compound  case  method  remark  mean internuclear distance r of the bonds taking part in the stretch [angstrom]  bond-projected interatomic force constant in Cartesian coordinates [eV/Å²]  relative weight of the specified vibration in the band [%]
α-cristobalite SiO2(101) with 4.9 single silanols per nm²  band of the Ga-O stretch of O bonded to Ga and Hf (the higher in wavenumber of 2 such; one mode per cell) at the reacting site after the step Hf-O-H* + GaMe3 → Hf-O-GaMe2* + CH4 (earlier: HfCl4 binds at O-H and loses Cl as HCl, then H2O replaces the grafted group's Cl with OH, releasing HCl (three times)), 1.6 nm² cell  r2SCAN+rVV10  the product may have lower forms  1.917  8.7  47